First-principles data

MACE-MPA-0 (machine-learned potential) predicts that monoclinic Sr2LaTaO6 (space group C2/m) has a cell volume per atom of 15.6 Å^3/atom.
PBEsol predicts that rhombohedral ScBiS3 (space group R3c) (-0.8% uniaxial strain along [1-100]) has a lowest optical phonon frequency at Γ (imaginary shown as negative) of 57.27 cm-1.